Computed values

- NaAgCaPbCl6 in R3: vdW-DF3-opt1 formation energy -1.69 eV per atom
- HfCuGaAl in Pmmm, orthorhombic: DFT-PBEsol formation energy -0.40 eV per atom
- CuInSn in Ima2, orthorhombic: PET-OMat-S (machine-learned potential) formation energy 0.00 eV per atom
- SrAu₂MgSn in I-4m2, tetragonal: DFT-PBEsol formation energy -0.63 eV per atom